DFT results

Task: estimate the DFT (PBEsol) result for CsK2I3 (No. 164).
Answer: average electronic part of the relative permittivity 2.946, long-wavelength refractive index n_∞ averaged over polarisation directions 1.716 and linear birefringence (e-ray index minus o-ray index) 0.009

Q: What does r2SCAN meta-GGA give for ordered Mg0.5Zn0.5Cl2 (No. 82)?
A: The average electronic part of the relative permittivity is 2.553, the long-wavelength refractive index n_∞ averaged over polarisation directions is 1.598 and the linear birefringence (e-ray index minus o-ray index) is 0.019.

Task: estimate the DFT (PBEsol) result for CsGaBr3 (No. 2).
Answer: average electronic part of the relative permittivity 3.130 and long-wavelength refractive index n_∞ averaged over polarisation directions 1.769

Q: What does DFT (PBEsol) give for Sr2Ca4Te3Se3 (No. 12)?
A: The average electronic part of the relative permittivity is 6.215 and the long-wavelength refractive index n_∞ averaged over polarisation directions is 2.493.